Simulation summary

Crystal  Symmetry  Method  Remark  Energy relative to the composition-weighted average of NbAu$_6$Ni and NbAu$_6$Zn in their P4/mmm forms [meV atom⁻¹]
Nb2Au12ZnNi  I4/mmm  DFT-r2SCAN  doubtful: the cell and its end members may not have kept one structure  -3.387